According to HSE06 on r²SCAN geometries, an O atom (bonded to 1 In and 2 Ga at 1.80 to 2.39 Å) in In-Ga-O in the amorphous phase (In:Ga at. ratio 1:2) (defect-free quenched configuration #6) (remark: such values missed their lab check; a learned potential made the glass) has an oxygen-17 quadrupolar coupling C_Q of 5.19 MHz.

According to HSE, Mg on Al's site next to a vacancy of N in wurtzite AlN [P63mc] (charge +1, spin 1/2, about Cs symmetry, nucleus: Mg with 3 N at 1.99 to 2.01 Å, part of the defect, 3.33 Å from the atom with the most spin) has a C<sub>Q</sub>(²⁵Mg) of 24.0 MHz, an asymmetry parameter of the electric-field-gradient (EFG) tensor of 0.19, an integrated spin magnetization in the atom's Voronoi volume of 0.153 electrons, an atomic s spin population ρ<sub>s</sub> (PAW sphere) of 0.003 electrons, an atomic p spin population ρ<sub>p</sub> (PAW sphere) of 0.010 electrons and a d-projected spin magnetization within the atom's PAW sphere of 0.002 electrons.

According to PBE0-D3(BJ) on r²SCAN+rVV10 geometries, the reaction Si-O + H2 → Si-H + H-O of one molecule with one Si-O bond in densified amorphous SiO2 (at the bond with the lowest transition state found) (remark: barely checked against measurements; the glass is a bond-switching model; probably about 0.2 eV too low, to judge by coupled cluster on molecules) has an E<sub>TS</sub> − E(lowest state of the molecule beside the bond) of 1.61 eV.

At the harmonic transition-state theory on RPBE//rev-vdW-DF2 level, the reaction MoF5* + SiCl3* → MoF4* + SiCl3F* on Mo/Si-terminated tetragonal MoSi2(110) shows a log10 of the forward rate constant in s⁻¹ at 200 °C, per site at unit coverages of 6.3, a log10 of the forward rate constant in s⁻¹ at 300 °C, per site at unit coverages of 7.6, a log10 of the forward rate constant in s⁻¹ at 400 °C, per site at unit coverages of 8.4 and a base-10 logarithm of the per-site reverse rate constant in s⁻¹ at 300 °C and unit coverages of -0.3.

According to harmonic transition-state theory on RPBE//rev-vdW-DF2, CH<sub>3</sub>CH<sub>2</sub>OH* dissociation to CH<sub>3</sub>CHOH* + H* on PF<sub>3</sub>/Mo(110) with 3.6 PF<sub>3</sub> species/nm² (supercell area of 1.12 nm²) (remark: any barrier to entering the layer is left out) has a base-10 logarithm of the reaction probability per incident gas molecule at 300 °C, if not blocked by the layer of -8.7.

According to PBEsol on HSE06 geometries, vanadium at the Ga position in β-Ga<sub>2</sub>O<sub>3</sub> [C2/m] (charge +1, spin 1/2, on the Ga site with 6 O at a mean 2.00 Å, about Cs symmetry, nucleus: Ga with 4 O at 1.82 to 1.87 Å, 3.32 Å from the atom with the most spin, mean of 2 alike) (remark: the isotropic part lacks core polarization) has an A<sub>iso</sub>(⁶⁹Ga) of 74.5 MHz and a dipolar hyperfine coupling T(⁶⁹Ga) (A∥ = A<sub>iso</sub> + 2T) of 2.63 MHz.

According to r²SCAN+rVV10, a C atom (in C6H18N3Si; bonded to 3 H and N; C-N 1.49 Å) of reacted SiH(NMe2)3 (split into C6H18N3Si (on N and Si) and H (on N)) on bare (0001) β-Si<sub>3</sub>N<sub>4</sub> (θ = 0.67 nm⁻²) (remark: the surface is metastable, as it has a lower form; other products may be lower) has a carbon–hydrogen bond length of 1.09 Å and a vertical distance above the highest heavy atom of the adsorbate-free surface of 1.9 Å.

According to RPBE, Co_6 on clean RuAl(110) (most stable configuration found, no reaction with the surface) (remark: the same calculation in r2SCAN+rVV10 missed its lab check; a larger cell may hold a lower, longer shape) has a binding energy relative to separate adsorbed clusters of 4 and 2 atoms (positive if bound) of 0.90 eV.